Formula & Space group & System & Functional & Remark & Result \\
\hline
δ-Pd2Al3 & P-3m1 & - & r2SCAN & not checked against measurements & ballistic conductance per unit area across the (0001) plane 0.433 ×10¹⁵ S/m²; ballistic conductance per unit area across the (10$\bar{1}$0) plane 0.551 ×10¹⁵ S/m²; ballistic conductance per unit area across the (11$\bar{2}$0) plane 0.543 ×10¹⁵ S/m²; ballistic conductance per unit area across the (10$\bar{1}$1) plane 0.522 ×10¹⁵ S/m²; average Sharvin conductance per unit area over all plane orientations 0.514 ×10¹⁵ S/m² \\
cubic carbon & Fd$\bar{3}$m & relaxed [100] tensile loading at a fixed hydrostatic pressure of −2 GPa, stress and strain measured from equilibrium at that pressure & RPBE & not checked against measurements & ideal tensile strength (ITS, first local maximum in true stress) 191.2 GPa; ε$_{eng}$ at peak tensile stress 37.5 % \\
bare non-crystalline InGaZnO$_4$ & - & N atom (bonded to 2 C and Si, and to Zn of the surface) of intact adsorbed SiMe3(NMe2), at a coverage of 0.86/nm² & r2SCAN ΔSCF on r2SCAN+rVV10 geometries & not checked against measurements; one small patch, and a learned potential made the glass & shift in nitrogen 1s binding energy from its value for N bonded to 2 C and one Si in N,N-dimethyltrimethylsilylamine vapour 1.60 eV; initial-state N 1s CLS (ref.: N bonded to 2 C and Si in gas-phase DMATMS) 3.05 eV; core-hole screening contribution to the N 1s BE shift with respect to N bonded to 2 C and one Si in the free Me3SiNMe2 molecule -1.45 eV \\
elemental silicon-I & - & interstitial iron atom, charge q = 0, 2S = 2, n$_{def}$ = 1×10²⁰ cm⁻³ & PBEsol (partly with r2SCAN force constants) + T-matrix and Boltzmann transport & the same calculation in r2SCAN missed its lab check; leaves out scattering by the defect's spin or reorientation; from a small supercell, whose images affect the defect strongly & lattice thermal conductivity κ$_L$ at 300 K for a boundary mean free path of 20 nm 12.2 W m⁻¹ K⁻¹; lattice thermal conductivity κ$_L$ at 300 K for a boundary mean free path of 100 nm 23.0 W m⁻¹ K⁻¹; lattice thermal conductivity κ$_L$ at 300 K for a boundary mean free path of 1000 nm 38.5 W m⁻¹ K⁻¹ \\
amorphous oxide with a metal composition of In:Ga:Zn = 2:2:1 & - & Ga atom (neighbours O at 1.83, 1.89, 1.95 and 2.01 Å; H at 1.82 Å; nearest metal In at 3.03 Å; 1.82 Å from the defect) at interstitial H (charge -1; as H on metal; nearest metals Ga at 1.8 Å, In at 1.9 Å, Ga at 2.8 Å, In at 3.1 Å and In at 3.3 Å) & r2SCAN & not checked against measurements; a learned potential made the glass; usually not the lowest form at this charge; without the cell's charged background, about 0.2 eV higher per unit of positive charge; with the core hole its sign may differ & Ga 1s binding energy shift in the initial-state approximation, relative to the Ga mean in the pristine film -0.08 eV; change in the atom's initial-state Ga 1s binding energy on introducing the defect -0.37 eV \\
HCl on amorphous HfO$_2$ with 6.7 OH/nm² & - & coverage 0.84 per nm², reacted: split into Cl (on Hf) and H (on O), 1 Cl-H bond opened & r2SCAN+rVV10 & not checked against measurements; one small patch, and a learned potential made the glass; other products may be lower & reactive adsorption energy from the gas (negative if exothermic) -1.62 eV \\
bare Ru(0001) & - & reaction AcOH → C2H3O2* + H* (by C-H scission; AcOH = acetic acid), 1.01 nm² cell, gas at 10 Pa & transition-state theory on r2SCAN+rVV10 & this method missed its lab check on sticking probabilities; assumes that the H is carried off & log₁₀ of the net reaction rate per surface site (s⁻¹) at 150 °C, side reactions ignored 4.5; log₁₀ of the net reaction rate per surface site (s⁻¹) at 250 °C, side reactions ignored 4.5; log₁₀ of the net reaction rate per surface site (s⁻¹) at 350 °C, side reactions ignored 4.4; log₁₀ of the net reaction rate per surface site (s⁻¹) at 450 °C, side reactions ignored 4.2 \\
beta-trisilicon tetranitride & - & vanadium-for-silicon substitution, charge +1, atom: N with 2 Si at 1.77 Å and 1 V at 1.80 Å, 1.8 Å from the defect & r2SCAN ΔSCF & such values missed their lab check; less sure, as charge may have moved towards the hole & N 1s core-level shift relative to the same site in the perfect crystal 0.71 eV; N 1s BE shift referenced to the mean over N sites in the pristine host 0.82 eV; final-state relaxation contribution to the N 1s BE shift from the perfect-lattice value at the same site -0.69 eV \\
amorphous In-Ga oxide (In:Ga = 1:1) & - & Ga atom (bonded to 4 O; 3.76 Å from the defect) at interstitial H (charge +1; as a hydroxyl; nearest metals Ga at 2.4 Å, In at 2.7 Å, In at 2.8 Å, Ga at 3.1 Å and Ga at 3.3 Å) & r2SCAN & not checked against measurements; a learned potential made the glass; without the cell's charged background, about 0.2 eV higher per unit of positive charge; with the core hole its sign may differ & Ga 1s binding energy shift in the initial-state approximation, relative to the Ga mean in the pristine film 0.13 eV; change in the atom's initial-state Ga 1s binding energy on introducing the defect 0.14 eV \\
aqueous conversion of [La(OH)3(H2O)4] (roughly pentagonal bipyramidal, singlet) to [La(OH)3(H2O)] (tetrahedral, singlet) & - & water gained or lost referenced to the liquid & r2SCAN-D4/SMD//B3LYP-D4 with no outer waters & not checked against measurements & standard Gibbs energy change (ΔG°, 25 °C) -9.0 kJ/mol \\
Σ5 (210)[001] symmetric tilt grain boundary in bcc Ta & - & - & r2SCAN & may depend on the cell's size & radius of the largest interstitial hole, to the nearest nucleus 2.14 Å \\
the reaction HCl* → Cl* + H* on Mo(110) precovered with 10.7 O per nm² & - & 1.12 nm² cell & r2SCAN+rVV10//rev-vdW-DF2 & not checked against measurements; an adsorbed state may be short-lived; the layer rearranges into a lower form than its reference; the layer has a lower arrangement that the search missed & energy change of the surface reaction, each species adsorbed on its own -1.84 eV \\